{"compound": "EuAlTeO₆", "space_group": "P312", "method": "DFT-r2SCAN", "average electron effective mass [mₑ]": 12.00}
{"compound": "ZnSn4", "space_group": "I4/mmm", "method": "DFT-r2SCAN", "average volume per atom [Å^3/atom]": 26.5}
{"compound": "Hf₃AlC", "space_group": "Cmcm", "method": "DFT-r2SCAN", "elastic modulus c44 [GPa]": 109, "elastic modulus c55 [GPa]": 115, "elastic modulus c66 [GPa]": 132}
{"compound": "La₃Ni₂Ga₄", "space_group": "C2/m", "method": "DFT-r2SCAN", "La 5d projected DOS at the Fermi level (states/eV per La atom)": 0.42, "La 4f projected DOS at the Fermi level (states/eV per La atom)": 0.067, "Ni 3d projected DOS at the Fermi level (states/eV per Ni atom)": 0.35, "Ga 4s projected DOS at the Fermi level (states/eV per Ga atom)": 0.018, "Ga 4p projected DOS at the Fermi level (states/eV per Ga atom)": 0.31}
{"compound": "Ca₆ZnIn₃", "space_group": "P2₁/m", "method": "DFT-r2SCAN", "formation enthalpy [eV atom⁻¹]": -0.42}
{"compound": "K₂CeAu₂Se₄", "space_group": "C2/m", "method": "r2SCAN+rVV10", "theoretical min. direct gap [eV]": 0.25, "theoretical band gap with SOC [eV]": 0.07}
{"compound": "FrPdIO6", "space_group": "P312", "method": "DFT-r2SCAN", "Pd 4d orbital occupancy per atom": 7.9, "Pd 4d-band center vs. VBM (occupied states) [eV]": -3.41, "I 5p orbital occupancy per atom": 1.5, "I 5p-band center vs. VBM (occupied states) [eV]": -6.22, "O 2p orbital occupancy per atom": 4.9, "O 2p-band center vs. VBM (occupied states) [eV]": -2.71}
{"compound": "Tl2AgInF6", "space_group": "Fm-3m", "method": "DFT-r2SCAN", "formation enthalpy [eV atom⁻¹]": -2.15}
{"compound": "TiSb₃S₈", "space_group": "R-3m", "method": "r2SCAN+rVV10", "principal component of the electric field gradient at the titanium site [×10²¹ V/m²]": 1.50, "Ti-site field-gradient asymmetry parameter": 0.00, "abs(CQ) for Ti [MHz]": 8.95, "highest NQR transition frequency for Ti [MHz]": 1.92, "principal component of the electric field gradient at the antimony site [×10²¹ V/m²]": -2.36, "Sb-site field-gradient asymmetry parameter": 0.61}
{"compound": "La₂PdGa₇", "space_group": "P4mm", "method": "DFT-r2SCAN", "mean Bader basin volume V_Bader of La [Å^3]": 23.0, "mean Bader basin volume V_Bader of Pd [Å^3]": 22.1, "mean Bader basin volume V_Bader of Ga [Å^3]": 19.1}
{"compound": "Ba₂AuIn₄Sn₃", "space_group": "P-4m2", "method": "DFT-r2SCAN", "calculated density [g/cc]": 7.06}
{"compound": "CsK₂AsF₆", "space_group": "P2₁/c", "method": "DFT-r2SCAN", "average volume per atom [Å^3/atom]": 19.5}
{"compound": "SrPmAgS₃", "space_group": "P2₁/m", "method": "DFT-r2SCAN", "average volume per atom [Å^3/atom]": 24.8}
{"compound": "Cu₂AuGe", "space_group": "Pnma", "method": "DFT-r2SCAN", "worst-axis resistivity scaling figure of merit ρ0 × λ [×10⁻¹⁶ Ω m²]": 18.2}
{"compound": "Ca₇Al₃N₂", "space_group": "Cmmm", "method": "DFT-r2SCAN", "average volume per atom [Å^3/atom]": 23.8}
{"compound": "AgNb₄O₉(AsO₄)", "space_group": "Cmcm", "method": "DFT-r2SCAN", "electron effective mass along c [mₑ]": 0.54, "effective electron mass in the b direction [mₑ]": 1.4, "effective electron mass in the a direction [mₑ]": 7.5}